DFT results

Q: What does DFT-PBE give for Li2TaNbO6 (space group R-3) (+1% uniaxial strain along [11-20])?
A: The calculated band gap is 2.76 eV.

Task: estimate the DFT-HSE06 result for ordered Al$_{0.5}$Ga$_{0.5}$As (space group Pmn2$_1$, orthorhombic).
Answer: calculated band gap 1.82 eV